DFT results

monoclinic gallium oxide, substitutional Mn on the Ga site, charge -1, spin 5/2, on the Ga site with 6 O at a mean 2.00 Å, about Cs symmetry, nucleus: Ga with 6 O at 1.89 to 2.10 Å, 3.05 Å from the atom with the most spin, mean of 2 alike | HSE06 | ⁶⁹Ga quadrupole coupling constant: -7.24 MHz | quadrupolar asymmetry parameter η_Q: 0.54 | spin density integrated over the atom's Voronoi cell: 0.002 electrons | site-projected net spin of s character (PAW sphere): 0.002 electrons